Simulation summary

clean Ag(100) surface after uptake of 3.0 O atoms/nm², reaction O(g) → O(surface), 1.33 nm² cell | RPBE//r2SCAN+rVV10 (remark: r2SCAN+rVV10 missed its lab check) | average reaction energy from zero to this coverage: -3.25 eV
hydroxylated monoclinic ZrO2(001) with 7.5×10¹⁴ bridging OH/cm², after adsorbing 3.7×10¹⁴ HF/cm², reaction HF(g) → HF(surface, split or whole), 1.07 nm² cell | HSE06//r2SCAN+rVV10 (remark: not checked against measurements) | average reaction energy from zero to this coverage: -1.26 eV | coverage-averaged reaction energy, 1.9 nm⁻² → this coverage: -1.19 eV
Ge(100)-(2×1), with one H on each dimer atom, after replacing 4.7 H per nm² by F, reaction H(surface) + 1/2 F2(g) → F(surface) + 1/2 H2(g), 1.28 nm² cell | rev-vdW-DF2//r2SCAN+rVV10 (remark: r2SCAN+rVV10 missed its lab check on metals) | average reaction energy from zero to this coverage: -3.03 eV
GaAs (110) surface, bare before adsorption, with 17.7 × 10¹⁴ H atoms/cm² adsorbed, reaction 1/2 H2(g) → H(surface), 1.35 nm² cell | RPBE//r2SCAN+rVV10 (remark: r2SCAN+rVV10 missed its lab check on metals; a rebuilt layer, which a real surface needn't reach) | average reaction energy from zero to this coverage: 0.21 eV | coverage-averaged reaction energy, 13.3 nm⁻² → this coverage: 0.43 eV
reconstructed clean β-Si3N4(0001) surface after adsorption of 9.3 Cl/nm², reaction Cl(g) → Cl(surface), 1.50 nm² cell | RPBE//r2SCAN+rVV10 (remark: not checked against measurements; a rebuilt layer, which a real surface needn't reach; its edge-sharing tetrahedra may be unusually reactive) | average reaction energy from zero to this coverage: -2.53 eV
slab of GaN(0001) passivated with OH on ¾ of its uppermost Ga atoms and H2O on the remaining ¼, at an added HCl coverage of 7.6 per nm², reaction HCl(g) → HCl(surface, split or whole), 1.05 nm² cell | RPBE//r2SCAN+rVV10 (remark: not checked against measurements; a rebuilt layer, which a real surface needn't reach; the polar slab has an unscreened field; the starting surface has a lower form) | average reaction energy from zero to this coverage: -0.81 eV | coverage-averaged reaction energy, 5.7 nm⁻² → this coverage: -0.62 eV
initially bare α-Al2O3(1-102), after replacing 0.8 O per nm² by 2 F each, reaction O(surface) + F2(g) → 2 F(surface) + 1/2 O2(g), 1.22 nm² cell | RPBE//r2SCAN+rVV10 (remark: not checked against measurements) | average reaction energy from zero to this coverage: -4.84 eV
initially bare diamond(100), with symmetric dimers (2×1), after adsorbing 1.0 HF per nm², reaction HF(g) → HF(surface, split or whole), 1.01 nm² cell | HSE06//r2SCAN+rVV10 (remark: r2SCAN+rVV10 missed its lab check on metals; r2SCAN+rVV10's magnetism here may be an artefact) | average reaction energy from zero to this coverage: -3.19 eV
H-terminated 4H-SiC(000-1) (one H per top C) with 1.0 H per nm² replaced by Cl, reaction H(surface) + 1/2 Cl2(g) → Cl(surface) + 1/2 H2(g), 0.98 nm² cell | r2SCAN+rVV10 (remark: this method missed its lab check on metals; on the hexagonally stacked one of this polytype's two terraces) | average reaction energy from zero to this coverage: -0.28 eV
AlN(0001) with a 3:4 F:top-layer Al ratio, after substitution of 2.0 N nm⁻² by 3 F apiece, reaction N(surface) + 3/2 F2(g) → 3 F(surface) + 1/2 N2(g), 1.00 nm² cell | rev-vdW-DF2//r2SCAN+rVV10 (remark: not checked against measurements; a rebuilt layer, which a real surface needn't reach; the polar slab has an unscreened field) | average reaction energy from zero to this coverage: -11.39 eV
initially bare Ru(10-10), after adsorbing 8.7 N per nm², reaction N(g) → N(surface), 0.92 nm² cell | RPBE//r2SCAN+rVV10 (remark: r2SCAN+rVV10 missed its lab check; r2SCAN+rVV10's magnetism here may be an artefact) | average reaction energy from zero to this coverage: -5.22 eV
clean Au(100) surface after uptake of 3.0 I atoms/nm², reaction I(g) → I(surface), 1.34 nm² cell | RPBE//r2SCAN+rVV10 (remark: r2SCAN+rVV10 missed its lab check) | average reaction energy from zero to this coverage: -1.72 eV
initially bare Ir(100), after adsorbing 3.4 S per nm², reaction 1/2 S2(g) → S(surface), 1.18 nm² cell | RPBE//r2SCAN+rVV10 (remark: r2SCAN+rVV10 missed its lab check) | average reaction energy from zero to this coverage: -3.03 eV | coverage-averaged reaction energy, 0.9 nm⁻² → this coverage: -3.03 eV